First-principles data

When the AlH(CH3)2* fragmentation step giving AlH(CH3)* + CH3* on a NiAl(110) slab with an Al/Ni mixed termination is calculated with rev-vdW-DF2 (remark: this method puts whole depositions too far uphill), the reaction energy (each species adsorbed separately) is 0.28 eV.

When iPrOH adsorbed on Ru(0001), with a quarter layer of O in hcp hollows (2×2) (non-dissociative adsorption, θ = 0.99 nm⁻²) is calculated with r2SCAN+rVV10, the deformation energy of the surface is 0.04 eV, the deformation energy of the adsorbate is 0.06 eV, the interaction energy of the deformed adsorbate and surface is -1.42 eV and the nonlocal dispersion term of the adsorption energy is -0.40 eV.